Computed values

compound & symmetry & functional & remark & formation energy from the elements [eV atom⁻¹] \\
\hline
Pb6Se5S & P-62m & MACE-MPA-0 (machine-learned potential) & - & -0.52 \\
Li5Ge & R32 & HSE & - & -0.22 \\
PtAuPb2 & R-3m & r²SCAN & - & -0.10 \\
VNO2Cl6 & Cmmm & r2SCAN+D3(BJ) & - & -0.70 \\
Cu5RuAl6 & Cmmm & DFT-LDA & - & -0.33 \\
ordered Mg0.25Zn0.75Te & P3m1 & r2SCAN+D4 & - & -0.66 \\
AgGa2S3Cl & Cm & PET-MAD-S 1.6 (machine-learned potential) & - & -0.83 \\
1T-PdSe2 & P-3m1 & optPBE-vdW & - & -0.27 \\
Ti4NbCo5 & P4/mmm & SevenNet-0 (machine-learned potential) & - & -0.36 \\
BaSrPt2Al3 & Cm & HSE & doubtful: it includes the strain energy of another functional's geometry & -0.87 \\
CaIrGaSn & Cmc2_1 & r²SCAN & - & -0.65 \\
FrRb2SbTe4 & I-42m & GGA-PBEsol & - & -0.60 \\
HfAu4Zn & C2/m & HSE & - & -0.40 \\
Nb3Si5C8 & P3m1 & r²SCAN & - & -0.05 \\
Eu2ZnH6 & P-3m1 & GGA-PBEsol & - & -0.46 \\
PdPbS4 & P2/m & HSE06+D3(BJ) & doubtful: it includes the strain energy of another functional's geometry & -0.14 \\